F on O's site next to La on Zr's site in HfZrO4 (Pc) (polar orthorhombic phase, Hf and Zr in alternate (001) planes, charge +1, spin 1/2, on the O site with 2 Hf and 1 Zr at a mean 2.11 Å, about C1 symmetry, nucleus: O with 1 O at 2.07 Å, 2 Hf at 2.20 to 2.33 Å and 2 Zr at 2.21 to 2.26 Å, 2.07 Å from the atom with the most spin) was studied in r2SCAN on HSE06 geometries (remark: a lower, rearranged state exists), where its ¹⁷O quadrupolar coupling constant C<sub>Q</sub> equals -5.95 MHz and its site spin magnetisation (Voronoi-cell integration) equals 0.383 electrons.
An O atom (bonded to 1 In and 2 Zn at 1.94 to 2.15 Å) in amorphous In-Zn oxide (In:Zn = 1:5) (defect-free, quenched sample 5) was studied in r2SCAN with semicore states (remark: such values missed their lab check; a learned potential made the glass), where its ¹⁷O quadrupolar coupling constant C_Q equals 2.31 MHz.
Within PBEsol on HSE06 geometries, the complex formed by a phosphorus-for-carbon substitution and a beryllium-for-silicon substitution in 4H-SiC (4H polytype, charge 0, spin 1/2, on the hexagonal site of Si and the quasi-cubic site of C, about C1 symmetry, nucleus: Si with 4 C at 1.86 to 1.90 Å, 4.56 Å from the atom with the most spin) is found to have a site spin magnetisation (Voronoi-cell integration) of 0.014 electrons.
S migration by the interstitial mechanism in CuAu-I ordered InGaAs2 (P-4m2) (an ordered alloy, path: the lowest for long-range travel within one plane, charge 0) was studied in DFT (PBEsol) (remark: a rival form or path lies close; not checked against measurements), where its volume of migration, defined as +∂E<sub>m</sub>/∂p equals 1.1 Å^3, its dE_m/dε for in-plane biaxial strain, (001) plane (ε > 0 in tension) equals -58 meV/%, its lower limit over orientations of the change in hopping barrier per unit tensile strain, uniaxially stressed along [100] of the tetragonal cell equals -83 meV/% and its (∂E<sub>m</sub>/∂ε)_max over orientations, uniaxial stress along [100] in the tetragonal setting, tension positive equals 30 meV/%.
Within harmonic transition-state theory on rev-vdW-DF2, the reaction Al(hfac)(CH3)2* → Al(hfac)(CH3)* + CH3* on Al/Cu-terminated θ-CuAl2(101) (hfac: hexafluoroacetylacetonate) (remark: this method missed its lab check on barriers; the barrier may be far too high, as the top wasn't joined to the reactant; no saddle, as the path falls straight to the products) is found to have a lg(k<sub>fwd</sub>/s⁻¹) at 200 °C of 3.5, a lg(k<sub>fwd</sub>/s⁻¹) at 300 °C of 5.0, a lg(k<sub>fwd</sub>/s⁻¹) at 400 °C of 6.1, a log10 of the reverse rate constant in s⁻¹ at 300 °C, per site at unit coverages of 0.9 and a log10 of the reaction probability per gas-surface collision at 300 °C of -0.3.
an isolated Hf adatom at the B-type step (triangular microfacet) on Pt(111) was studied in r2SCAN+rVV10 (remark: the adatom is metastable, as it's lower once it enters or rearranges the surface; the slab's magnetism may be an artefact), where its adatom energy at the step bottom relative to the terrace equals -1.258 eV.
Within r2SCAN molecular dynamics, a struck Te lattice atom in Sb<sub>2</sub>Te<sub>3</sub> (tetradymite structure, bonded to 6 Sb, 140-atom cell at 0 K, at r2SCAN+rVV10's lattice, kicked along [0.61 -1 0.39 -0.08], 37° from pointing at a bonded neighbour, on a line that passes 1.6 Å from the Te atom 4.0 Å ahead) (remark: not checked against measurements; from the kinematics of one head-on collision with a free atom) is found to have a lowest H ion impact energy that can deliver the threshold recoil for any residual damage of 633 eV, a lowest He ion impact energy that can deliver the threshold recoil for any residual damage of 167 eV, a lowest B ion impact energy that can deliver the threshold recoil for any residual damage of 68.4 eV, a lowest F ion impact energy that can deliver the threshold recoil for any residual damage of 43.7 eV, a lowest Ar ion impact energy that can deliver the threshold recoil for any residual damage of 27.1 eV and a lowest As ion impact energy that can deliver the threshold recoil for any residual damage of 21.1 eV.
An In atom (bonded to 5 O at 2.07 to 2.29 Å) in amorphous In-Ga-Zn oxide (In:Ga:Zn = 3:2:1) (defect-free, quenched sample 4) was studied in LAK on r2SCAN geometries (remark: such values missed their lab check, which had only other elements; a learned potential made the glass), where its indium-115 quadrupolar coupling C_Q equals 147 MHz.
Within PBEsol (partly with r2SCAN force constants) + T-matrix, V_P in gallium phosphide (GaP) (charge +1) (remark: not checked against measurements; the defect's scattering is probably a little low; a charged defect's resonance can depend on the cell's size; a lower structure may have been missed; this charge state may not be the stable one; rough, as an atom is too loosely held to be harmonic) is found to have a lowest resonant phonon-scattering frequency, sharp or broad, from the scattering phase shifts of 0.84 THz.
Within a mean-field microkinetic model on optB88-vdW//rev-vdW-DF2 (worse than guessing on published processes), thermal atomic layer deposition of RhAl from RhH(PF<sub>3</sub>)<sub>4</sub>, followed by Al(CH<sub>3</sub>)<sub>2</sub>Cl and then H<sub>2</sub>, on the mixed Al/Rh-terminated RhAl(110) surface (doses: 10 Pa for 2 s then 100 Pa for 10 s then 100 Pa for 10 s, with 5 s purges) (remark: this model missed its lab check; growth from the precursor alone may be false; no growth of RhAl, with solid AlP favoured; that may be false, as this functional puts deposition too far uphill; not yet steady) is found to have a net areal density of Al atoms added per cycle at 200 °C of 0.017 atoms/nm² and a net areal density of Rh atoms added per cycle at 200 °C of 0.00 atoms/nm².
Within HSE06 on r2SCAN geometries, an O atom (neighbours In at 2.05 Å (which has 4 O), In at 2.09 Å (5 O), In at 2.10 Å (6 O); 2.91 Å from the defect) at an O vacancy (charge 0; the missing O was bonded to 4 In; nearest metals In at 1.9 Å, In at 2.1 Å, In at 2.3 Å, In at 2.8 Å and In at 3.9 Å) in In<sub>2</sub>O<sub>3</sub> with an amorphous structure (remark: such values missed their lab check; a learned potential made the glass; the structure isn't a minimum in HSE06; it may ionize in a larger cell; the sign means little, as η is near 1) is found to have a ¹⁷O quadrupolar coupling constant C_Q of 4.68 MHz and a quadrupolar asymmetry parameter η<sub>Q</sub> of 0.98.
An O atom (bonded to 2 Si at 1.64 to 1.65 Å with an angle of 142°; 2.3 Å from the defect's centre; 0.1 Å into the Si from the interface) at a regular Si-Si bond with added O (charge 0; 1.5 Å into the Si from the interface) in a stack of SiO<sub>2</sub> on (001) silicon (model 3) was studied in HSE06 ΔSCF (remark: atoms' shifts narrowly missed their lab check; one small model of the interface), where its XPS binding-energy shift of O 1s from the same atom's defect-free value equals 0.31 eV.